DFT results

LAK run on Hf2FeKO6 in #38 (remark: not the ground state) finished: m_h* (harmonic average over directions) = 1.802 m_e, largest atomic spin magnetic moment = 4.061 μ_B
PBEsol+D3(BJ) run on InGa5P3As3 in Cm, -2.25% biaxial strain in the (001) plane finished: m_h* (harmonic average over directions) = 0.174 m_e
DFT-PBEsol run on SnGe7S2Se6 in #6 finished: m_h* (harmonic average over directions) = 0.490 m_e
vdW-DF-C09 run on GeSi2N4 in #11 finished: m_h* (harmonic average over directions) = 1.070 m_e